According to DFT (r2SCAN), Mn4AsPo3 [P-6m2, #187] has a formation energy per atom of -0.25 eV/atom.
At the r2SCANh level, Sr27Se20S6 [Immm] shows a theoretical energy gap of 0.37 eV.
According to DFT (r2SCAN), Sr4Sb2O9 [P2_1/c, #14] has a shear modulus of 56 GPa and a Young modulus of 145 GPa.
At the r2SCAN+U level, Al2VBO6 [Pnma, #62] shows a formation energy per atom of -3.01 eV/atom.
At the r2SCAN+rVV10 level, Ta3SiBi2 [P-1, #2] shows a theoretical energy gap of 0.00 eV.
At the r2SCAN+rVV10 level, MgAl2TeSe3 [P2/m, #10] shows an incompressibility of 32 GPa.
According to r2SCAN+rVV10, CdZnGe2As2P2 [C2, #5] has a formation energy per atom of -0.18 eV/atom.
According to DFT (r2SCAN), Sm5Co7BH9 [P4/nmm, #129] has a shear modulus of 52 GPa and a Young modulus of 131 GPa.
According to DFT (r2SCAN), Al9P [Pmm2] has a volumetric mass density of 2.69 g/cm^3, a decomposition energy ΔEd (compound minus competing phases) of 31 meV/atom, an atomisation energy per atom of 3.69 eV/atom and an electronic DOS g(EF) of 0.30 per eV per atom.
At the r2SCAN+rVV10 level, BiMoO4 [Cmc2_1, #36] shows a formation energy per atom of -1.82 eV/atom.
At the DFT (r2SCAN) level, BaGdO [P4/nmm, #129] shows a formation energy per atom of -2.03 eV/atom.
At the DFT (r2SCAN) level, W3C2 [Pm, #6] shows a formation energy per atom of -0.07 eV/atom.